Computed values

* clean copper (111) surface, tetrakis(tert-butoxo)hafnium adsorbed on a full inhibitor layer of 3-hexyne (bound by hexyne → C6H9* + ½ H2; 2.7 per nm²), 1.48 nm² cell, gas at 10 Pa: transition-state theory on optB88-vdW//r2SCAN+rVV10 (remark: not checked against measurements; the inhibitors move aside, over an unknown barrier; with estimated vibrations) log10 of the equilibrium fractional coverage by the intact molecule at 250 °C, ignoring reactions -4.6